DFT results

compound & space group & case & functional & remark & result \\
\hline
SiF$_2$CH$_3$(ads) → CH$_3$(ads) + SiF$_2$(ads) on HfSi(210) (Si termination, cell axes b < c < a) & - & - & rev-vdW-DF2 & not checked against measurements & reaction energy with each species adsorbed separately 0.74 eV \\
alpha-gallium(III) oxide & R$\bar{3}$c & substitutional Ni impurity at the Ga site, charge -1, 2 unpaired electrons & HSE & - & Ni-O bond length (3 nearest O atoms) 2.01 Å; Ni–O stretching force constant for the 3 nearest O neighbors 4.6 eV/Å²; distance from Ni to each of its 4th through 6th closest O neighbors 2.10 Å; radial spring constant between nickel and the 4th to 6th closest oxygen atoms 2.2 eV/Å² \\